DFT results

[rev-vdW-DF2//r2SCAN+rVV10] amorphous TiO2 with 4.1 OH per 100 Å² of surface, reaction O-H* + Mo(NMe2)4 → O-Mo(NMe2)3* + HNMe2 (Mo(NMe2)4 = tetrakis(dimethylamido)molybdenum), 1.46 nm² cell (remark: r2SCAN+rVV10 missed its lab check on barriers; a lower path may exist; an electron probably moves on adsorption; one patch of a glass that a learned potential made): Ea from the adsorbed state = 0.42 eV
[PBEsol] polar orthorhombic (Pca21) Hf0.5Zr0.5O2 with Ga on 6.25% of the cation sites and compensating vacancies on 1.56% of the O sites, clamped to the polar phase's (001) plane at +1% biaxial strain, in its own lowest orientation, one quasi-random Hf15Zr15Ga2O63 cell (remark: not checked against measurements): smallest pseudocubic lattice constant = 4.998 Å, intermediate edge length of the pseudocubic cell = 5.073 Å, max(apc, bpc, cpc) = 5.288 Å